| Formula | Symmetry | Case | Method | Remark | E<sub>form</sub> [eV] |
|---|---|---|---|---|---|
| Pd | Fm-3m | neutral H interstitial, 27-atom cell, from the pure elements | DFT (PBE) | doubtful: it includes the strain energy of another functional's geometry | 0.09 |